First-principles data

Task: estimate the HSE06 result for the (100) surface plane of TiPtAuCu (I-4m2) (11.7 Å thick film) (remark: doubtful: it includes the strain energy of another functional's geometry).
Answer: surface energy 1.91 J/m²

Q: What does optB86b-vdW give for a neutral B interstitial in Pd4Ga3Ge (R3) (32-atom cell)?
A: The density of states within about 0.4 eV of the Fermi level is 0.300 states/eV per atom.

Q: What does r2SCAN give for the Ni_Cu defect (site 3 of 3) in Sr2Cu4AlGe3 (C222) (on 1 of 12 sublattice sites)?
A: The lattice constant a is 5.966 Å, the lattice constant b is 5.963 Å, the lattice constant c is 10.26 Å, the mean distance from the doped site to its 5 nearest neighbours is 2.424 Å and the change in volume per atom is -0.552 %.

Q: What does LDA give for PtCu3 (Pm-3m)?
A: The density of states within about 0.4 eV of the Fermi level is 0.456 states/eV per atom.

Task: estimate the HSE06 result for the (100) surface plane of Ta2CoSi2 (C2/m) (8.4 Å thick film) (remark: doubtful: it includes the strain energy of another functional's geometry).
Answer: surface energy 2.72 J/m²

Task: estimate the r2SCAN+SOC result for P substituting for S in Pb4SnSSe4 (R3m) (1 in 4) (remark: doubtful: it includes the strain energy of another functional's geometry).
Answer: substitution energy 1.48 eV

Q: What does optB88-vdW give for the (11-20) surface plane of SrGeF6 (R-3m) (3.6 Å thick film)?
A: The electron affinity is 3.44 eV.

Q: What does HSE06 give for the (10-11) surface plane of La2Pd6In (P-3m1) (7.7 Å thick film)?
A: The work function is 2.78 eV.

Q: What does r2SCAN give for a neutral Mn vacancy (9-fold site) in Mn12Ge5 (R32) (34-atom cell, Mn-rich)?
A: The formation energy is 0.35 eV.

Task: estimate the HSE06 result for BaAgCuSb2 (P4/nmm).
Answer: density of states within about 0.4 eV of the Fermi level 0.284 states/eV per atom

Task: estimate the LDA result for the Si_P defect in InGaPSb (P3m1) (25% Si-doped).
Answer: density of states within about 0.4 eV of the Fermi level 0.160 states/eV per atom

Q: What does HSE06 give for a (11-20) film of TiSe (about 8 Å thick) (remark: doubtful: this k-mesh is coarse for a metal)?
A: The work function is 3.66 eV.

Q: What does PBEsol give for a neutral As-on-Sc antisite in ScAsTe (P4/nmm) (24-atom cell, from the pure elements) (remark: doubtful)?
A: The formation energy is 4.19 eV.

Task: estimate the HSE06 result for GdIrIn (P31m).
Answer: density of states within about 0.4 eV of the Fermi level 0.515 states/eV per atom, spin polarisation near the Fermi level 10.15 % and largest spin moment on one atom 7.125 μB

Task: estimate the r2SCAN result for the (101) surface plane of Ta3B2 (P4/mbm) (5.8 Å thick film).
Answer: mean distance to the nearest neighbour 2.157 Å, distance between the film's outermost nuclei 4.989 Å and shortest distance between two atoms 1.804 Å

Q: What does r2SCAN give for the (100) surface plane of U2Ru2Sn (P4/mbm) (11.2 Å thick film)?
A: The work function is 3.24 eV.

Task: estimate the vdW-DF3-opt2 result for Zr5Sn3C (P63/mcm).
Answer: density of states within about 0.4 eV of the Fermi level 0.566 states/eV per atom

Q: What does HSE06 give for the (100) surface plane of Cu2Ge3O8 (C2/m) (9.6 Å thick film) (remark: not the ground state)?
A: The surface energy is 0.55 J/m².

Q: What does SG4 give for the Cd_Hf defect in Hf2S (P63/mmc) (on 1 of 16 sublattice sites)?
A: The density of states within about 0.4 eV of the Fermi level is 0.409 states/eV per atom.

Task: estimate the TM result for the (11-20) surface plane of HfTi3C2As2 (P3m1) (8.0 Å thick film) (remark: doubtful: it includes the strain energy of another functional's geometry).
Answer: surface energy 2.34 J/m²

Q: What does PET-OMAD-S (machine-learned potential) give for the Li_B defect (5-fold site) in MgB4 (Pnma) (on 1 of 32 sublattice sites)?
A: The substitution energy is 3.18 eV.

Q: What does SCAN give for HfTaNb4B8 (C2/m) (remark: doubtful: it includes the strain energy of another functional's geometry)?
A: The energy of mixing from HfNb2B4 and TaNb2B4 in the Immm structure is -3.098 meV/atom.

Task: estimate the PBEsol result for a neutral Pd vacancy in Pd6BiO8 (Fm-3m) (30-atom cell, from the pure elements).
Answer: formation energy 0.67 eV

Task: estimate the HSE06 result for the Ni_Ir defect (next to 12 Ir) in NbIr7 (Fm-3m) (on 1 of 28 sublattice sites).
Answer: substitution energy 0.39 eV